Calculated properties

compound	symmetry	system	method	remark	result
gas-phase ligand exchange between MoO2Cl2 and BH3 to form MoH(O)2Cl and BH2Cl	-	-	collision-limit rate theory on ωB97M-V//ωB97X-D3(BJ)	not checked against measurements; no saddle was found, and the real rate may be far lower; a second search found a slower path, over a saddle	log10 of an upper bound on the reaction probability per collision (100 °C, high-pressure limit) -2.1; log10 of an upper bound on the reaction probability per collision (200 °C, high-pressure limit) -1.4; log10 of an upper bound on the reaction probability per collision (300 °C, high-pressure limit) -1.1; log10 of an upper bound on the reaction probability per collision (400 °C, high-pressure limit) -0.8
tin solute at the Σ9 (114)[1-10] coincidence-site-lattice symmetric tilt boundary in bcc molybdenum	-	area per solute atom of 0.84 nm²	RPBE	the same calculation in r2SCAN missed its lab check	segregation energy from a substitutional site in bulk Mo (negative if bound) (most stable site) -1.23 eV
a-InGaZnO4 at a low density of 5.24 g/cm³	-	In atom (bonded to 5 O; 3.92 Å from the defect) at an O vacancy (charge +2; the missing O was bonded to 2 Ga and 1 Zn; nearest metals Zn at 2.3 Å, Ga at 2.5 Å, Ga at 2.7 Å, In at 3.3 Å and Ga at 3.8 Å)	r²SCAN	such values missed their lab check, which had only other elements; a learned potential made the glass; includes a lasting rearrangement of the glass	quadrupole coupling C_Q of ¹¹⁵In 272 MHz; field-gradient asymmetry η 0.37
nitrided SiO2 on the polar faces of 4H-SiC	-	Si atom (bonded to 3 O at 1.63 to 1.64 Å and 1 N at 1.75 Å; 2.5 Å into the amorphous SiO2 from the interface at the Si face (0001) of 4H-SiC) in a stack	HSE	one small model of the interface	intrinsic-atomic-orbital (IAO) charge of Si (ground state) 1.72 e
the reaction CH3C(CH)CHC(CH3)CH2O* → CH3C(C)CHC(CH3)CH2O* + H* on Ru(10-11)	-	-	harmonic transition-state theory on RPBE//rev-vdW-DF2	-	log10 of the forward rate constant in s⁻¹ (200 °C) 9.4; log10 of the forward rate constant in s⁻¹ (300 °C) 10.0; log10 of the forward rate constant in s⁻¹ (400 °C) 10.5; log10 of the backward rate constant in s⁻¹ (300 °C, per site at unit coverages) 5.4
OH⁺ formation by elimination of neutral RuO2 from gas-phase RuO2(OH)⁺	-	-	ωB97M-V//ωB97X-D3(BJ)	not checked against measurements	dissociation energy at 0 K 5.85 eV
surface-fluorinated bixbyite In2O3(111) (F coverage: 3.4 atoms/nm²)	-	reaction In* + F* + Zn(C2H5)2(g) → In(C2H5)* + ZnF(C2H5)(g) at a top In atom (originally bonded to 3 O and 3 F), 1.78 nm^2 surface supercell	HSE06-D3(BJ)//r2SCAN+rVV10	not checked against measurements; a state may be metastable	reaction energy of the ligand's uptake 0.63 eV
aqueous cleavage of the Si-Si bond of Si(OSiH3)(SiH3)(OH)-SiH3 (a cluster model of silicon with oxygen) by HF	-	associative attack at 1 molar etchant, with 3 more water molecules included explicitly	ωB97M-V/SMD//B3LYP-D4	this method missed its lab check	Gibbs energy barrier at 25 °C (largest rise from the reactants or any minimum reached first) 72.7 kJ/mol; log10 of the Eyring rate per bond in s⁻¹ (25 °C, 1 mol/L of etchant) 0.1; log10 of the second-order Eyring rate constant per bond in L mol⁻¹ s⁻¹ (25 °C, dilute limit) 0.1
diamond cubic Si	Fd-3m	S on Si's site next to interstitial O, charge 0, Cs symmetry, local vibrational mode: the highest of 2, an asymmetric Si-O-Si stretch	r²SCAN	-	isotope shift of the harmonic wavenumber (¹⁸O in place of ¹⁶O at the defect's O) -41.4 cm-1; isotope shift of the harmonic wavenumber (³⁰Si in place of ²⁸Si at a Si 1.65 Å from the defect's O) -4.6 cm-1
amorphous SiO2 with 4.1 OH per nm²	-	bis(2,4-dimethylpentadienyl)ruthenium adsorbed on a full inhibitor layer of acetic acid (bound by AcOH + OH* → C2H3O2* + H2O; 3.4 per nm²), 1.45 nm² cell, gas at 10 Pa	transition-state theory on rev-vdW-DF2//r2SCAN+rVV10	not checked against measurements; one patch of a glass that a learned potential made; the slab has a lower form; with estimated vibrations	log10 of the equilibrium fractional coverage by the intact molecule, ignoring reactions (250 °C) -9.4
rearranged form of bare monoclinic HfO2(001)	-	recoil ejection of Hf from the surface, kick along the outward normal to the Hf atom, which has 5 Hf-O bonds to the surface and lies 0.92 Å below the highest atom, 1.06 nm² cell at 0 K	r2SCAN molecular dynamics	not checked against measurements; may be off, as the trajectory didn't conserve energy well; it probably has to squeeze past another atom	threshold recoil energy (at which the Hf leaves as HfO2) 14.4 eV
pristine W(110)	-	ordered monolayer of the phosphonic acid C10H6F17O3P (R-PO(OH)2 → RPO3H* + ½ H2, R = 1H,1H,2H,2H-perfluorodecyl), molecular coverage 2.83 nm⁻², 1 per periodic cell	rev-vdW-DF2	this kind of calculation missed its lab check; such tilts were far too large	tilt of the tails from the surface normal 48 degrees
the reaction SiHCH2CHCH2* → SiCH2CHCH2* + H* on Co/Si-terminated CoSi2(110)	-	-	r2SCAN+rVV10//rev-vdW-DF2	not checked against measurements; the surface itself rearranges	reaction energy (each species adsorbed separately) -0.01 eV
amorphous In-Ga-Zn oxide (In:Ga:Zn = 1:3:2)	-	O atom (neighbours Ga at 1.82 Å (which has 4 O), Zn at 1.98 Å (5 O), In at 2.05 Å (5 O)), defect-free, quenched sample 3, 1 eV broadening, energy scale calibrated to ZnO's measured peak	r2SCAN with half a core hole	not checked against measurements; a learned potential made the glass	peak cross-section of the O K-edge absorption (1st of 4 peaks) 1.27 Mb; peak cross-section of the O K-edge absorption (2nd of 4 peaks) 1.18 Mb; peak cross-section of the O K-edge absorption (3rd of 4 peaks) 0.57 Mb; peak cross-section of the O K-edge absorption (4th of 4 peaks) 0.50 Mb
single Rh atom adsorbed on a pseudomorphic Cu single layer on Rh(111)	-	-	RPBE	not checked against measurements; the added element's arrangement is assumed	hopping diffusion barrier in the easiest direction 0.091 eV; barrier for exchange with a surface atom 0.383 eV
the aqueous cleavage of the Ta-N bond of TaO(OH)2-NHTaO(OH)2 (a cluster model of the oxidised surface of a nitride of Ta) by HF with H3O⁺	-	3 further explicit waters, etchant at 1 mol/L, its parts already together, a path on which the metal first binds the new group	PBE0-D3(BJ)/SMD//B3LYP-D4	this method missed its lab check; the metal has fewer neighbors than in many solids, so may react far more easily than its film; the metal may hold too few waters; ωB97M-V's barriers on metals are below measured ones; forms with a further bridge, which can be much lower, were left out	Gibbs energy barrier at 25 °C (largest rise from the reactants or any minimum reached first) 49.9 kJ/mol; log10 of the Eyring rate per bond in s⁻¹ (25 °C, 1 mol/L of preassociated etchant) 4.0